DFT results

Cs3SrPb2Cl9 (space group P-3m1)
functional: PBEsol
remark: doubtful: the cell and its end members may not have kept one structure
energy of mixing from CsPbCl3 and CsSrCl3 in the Pm-3m structure: 5.798 meV/atom

Cs3Sr2PbCl9 (space group P-3m1)
functional: PBE0
remark: doubtful: it includes the strain energy of another functional's geometry
energy of mixing from CsPbCl3 and CsSrCl3 in the Pm-3m structure: 4.118 meV/atom